Task: estimate the mBEEF result for a neutral Hg-on-Al antisite in KHg2AlS4 (space group I222) (32-atom cell).
Answer: total spin moment m_s of the cell 0.998 μB and largest on-site spin moment 0.126 μB

Task: estimate the DFT-LDA result for the (100) surface of TlKS (space group #11) (11.1 Å thick film).
Answer: VBM depth below vacuum 3.67 eV

Task: estimate the r2SCAN+rVV10+SOC result for a neutral vacancy on the Ta sublattice in Pt3TaCa2Si4 (space group #115) (40-atom host supercell, chemical potentials taken from the elemental phases).
Answer: formation energy E_f 1.67 eV

Q: What does WC give for substitutional Ta on the Nb site (8-fold site) in MoNb5Ti2 (space group #139) (doped with 20% tantalum)?
A: The DOS within ~0.4 eV of E_F is 1.502 states/eV per atom.

Q: What does DFT (PBEsol) give for substitutional Ca on the Rb site in MgRb2CsBr5 (space group #71) (1 out of 8) (remark: doubtful)?
A: The substitutional energy is 1.23 eV.

Q: What does DFT (PBEsol) give for Rh substituting for Mg in chalcopyrite MgSiP2 (space group I-42d) (1 in 16)?
A: The total spin moment m_s of the cell is 1 μB and the largest on-site spin moment is 0.317 μB.

Q: What does DFT (r2SCAN) give for GaAlY4Ca2O2 (space group #139)?
A: The volume per atom is 21.0 Å3/atom.

Q: What does DD-r2SCANH give for Sr2PAt (space group #166)?
A: The theoretical largest gap near E_F is 2.778 eV and the theoretical E_gap (HOMO-LUMO) is 2.778 eV.